Calculated properties

formula  space group  system  method  remark  result
monoclinic ZrO₂  -  C-Cl pair (C_O–Cl_O), charge -2, spin 1/2, on the O site with 4 Zr at a mean 2.21 Å and the O site with 3 Zr at a mean 2.09 Å, about C1 symmetry, nucleus: Zr with 7 O at 2.06 to 2.29 Å, 5.55 Å from the atom with the most spin  PBEsol on HSE06 geometries  not checked against measurements  ⁹¹Zr quadrupole coupling constant CQ -24.9 MHz
ordered Hf₀.₅Zr₀.₅O₂  Pc  F-Ti pair (F_O–Ti_Hf), polar orthorhombic phase, Hf and Zr in alternate (001) planes, charge +2, spin 1/2, on the O site with 1 Hf and 2 Zr at a mean 2.11 Å, about C1 symmetry, nucleus: Zr with 7 O at 2.02 to 2.36 Å, 2.36 Å from the atom with the most spin  PBEsol on HSE06 geometries  not checked against measurements  ⁹¹Zr quadrupole coupling constant CQ -43.2 MHz
ZrSiO₄  I4₁/amd  N-vacancy pair (N_O–Vac_O), charge 0, spin 1/2, about Cs symmetry, nucleus: Zr with 7 O at 2.06 to 2.24 Å, 3.76 Å from the atom with the most spin  r²SCAN on HSE06 geometries  this charge is never the stable one  ⁹¹Zr quadrupole coupling constant CQ -51.2 MHz; N↑ − N↓ in the atom's Voronoi cell 0.119 electrons